First-principles data

Q: What does PBEsol+SOC give for CrIr$_{3}$ (Pm-3m, #221)?
A: The DOS within ~0.4 eV of E$_{F}$ is 0.804 states/eV per atom, the maximum site-projected spin moment is 1.677 μ_B and the maximum on-site orbital magnetic moment (absolute value) is 0.053 μ_B.

Q: What does HISS give for a neutral Ir vacancy in Hf5IrGa2 (Fmmm) (32-atom cell)?
A: The DOS within ~0.4 eV of E$_{F}$ is 0.670 states/eV per atom.